Compound  Space group  System  Theory  Remark  Result
lone Zr adatom on an octahedrally coordinated (1T) SnS2 monolayer  -  -  rev-vdW-DF2  the same calculation in r2SCAN+rVV10 missed its lab check on barriers  ΔE_hop, easy direction 0.907 eV
hexagonal TaN  P-62m  Pt incorporated on the Ta sublattice, lowest-energy inequivalent site, rich limits bounded by the elemental phases or spontaneous vacancy formation, competing compounds not considered  PBEsol on r2SCAN geometries  not checked against measurements; may not be converged with the cell's size  heat of solution of bulk platinum at the Ta-rich limit 4.05 eV; heat of solution of bulk platinum at the N-rich limit 1.36 eV
Rh_Si defect 4.9 Å beneath the Ni/Si-terminated (111) surface of NiSi  -  unit cell with b < a < c  RPBE on rescaled rev-vdW-DF2 geometries  the same calculation in rev-vdW-DF2 missed its lab check on pure metals  Rh-for-Si substitution energy vs. solid rhodium and silicon 1.50 eV
orthorhombic SrBi2Ta2O9  Cmc21  Li incorporated on the Sr sublattice  DFT-HSE06  not checked against measurements  minimum stable charge q_min -1 e